[a mean-field microkinetic model on RPBE//rev-vdW-DF2 (worse than guessing on published processes)] two-step thermal ALD recipe for Ru on Ru(10-15) (Ru(η4-C4H6)(PhEt) → N2H4), doses: 10 Pa for 2 s then 100 Pa for 10 s, with 5 s purges, PhEt: ethylbenzene (remark: this model missed its lab check; every site acts as a step edge in the model; the precursor already loosens a ligand as it lands; the model has no sink for the precursor's carbon, so any that stays limits growth; no growth of Ru; that may be false, as this functional puts deposition too far uphill): net Ru deposition per ALD cycle at 200 °C = 0.0094 atoms/nm²